Calculated properties

| Formula | System | Method | Remark | Barrier to migrate 10 Å from its lowest site [eV] |
|---|---|---|---|---|
| densified a-SiO2 with one extra Ni atom | charge 0, mean over cells | PBEsol on r2SCAN geometries | not checked against measurements; the glass is a bond-switching model; an electronic state is unsure | 1.30 |
| extra Sn atom in amorphous phosphosilicate with eight Si per P | charge 0, mean over cells | DD-PBE0 on r2SCAN geometries | not checked against measurements; the glass is a bond-switching model; an electronic state is unsure; a lower path may be missing | 3.36 |
| interstitial Rh in amorphous MgSiO3 | charge 0, mean over cells | r2SCAN+rVV10 on r2SCAN geometries | not checked against measurements; a learned potential made the glass | 1.82 |
| interstitial Zn in amorphous WO3 | charge +2, mean over cells | HSE06 on r2SCAN geometries | not checked against measurements; a learned potential made the glass; may be too low, as a lower state was found; a lower path may be missing | 1.65 |
| interstitial Ir in amorphous LaAlO3 | charge +1, mean over cells | r2SCAN+rVV10 on r2SCAN geometries | not checked against measurements; a learned potential made the glass; an electronic state is unsure; a saddle is unconfirmed | 3.22 |
| extra Ag atom in ordinary-density amorphous SiO2 built by bond switching | charge 0, mean over cells | DFT-r2SCAN | not checked against measurements; the glass is a bond-switching model; a lower path may be missing | 0.72 |
| interstitial Mo in a-SiCN:H with 21 at.% H | charge +1, mean over cells | DD-PBE0 on r2SCAN geometries | not checked against measurements; the glass is a bond-switching model; an electronic state is unsure; the guest binds to a flaw of the glass in some cells; charge or spin leaves the guest in some cells | 4.44 |
| interstitial Ni in organosilicate glass (SiCOH) with a CH3/Si ratio of 2/3 | charge +1, mean over cells | HSE06 on r2SCAN geometries | not checked against measurements; the glass is a bond-switching model | 0.81 |
| extra Ca atom in amorphous phosphosilicate with eight Si per P | charge 0, mean over cells | r2SCAN+rVV10 on r2SCAN geometries | not checked against measurements; the glass is a bond-switching model; a saddle is unconfirmed; a lower path may be missing | 2.60 |
| interstitial La in amorphous Y2O3 | charge +3, mean over cells | HSE06 on r2SCAN geometries | not checked against measurements; a learned potential made the glass; may be too low, as a lower state was found; a lower path may be missing | 4.90 |
| an extra Mo atom in amorphous CaMgSi2O6 | charge 0, mean over cells | r2SCAN+rVV10 on r2SCAN geometries | not checked against measurements; a learned potential made the glass | 3.73 |
| an extra Ca atom in borosilicate glass with four B to 15 Si | charge +2, mean over cells | DD-PBE0 on r2SCAN geometries | not checked against measurements; the glass is a bond-switching model | 1.12 |
| interstitial Na in amorphous HfO2 | charge +1, mean over cells | PBEsol on r2SCAN geometries | not checked against measurements; a learned potential made the glass; a lower path may be missing | 2.51 |
| interstitial Al in amorphous GeS2 | charge 0, mean over cells | HSE06 on r2SCAN geometries | not checked against measurements; a learned potential made the glass; charge or spin leaves the guest in some cells; the guest binds to a flaw of the glass in some cells; a lower path may be missing | 3.11 |
| Ni_i in a-SiBCN:H (8% H) | charge 0, mean over cells | DD-PBE0 on r2SCAN geometries | not checked against measurements; the glass is a bond-switching model; an electronic state is unsure; the guest binds to a flaw of the glass in some cells; a lower path may be missing | 2.89 |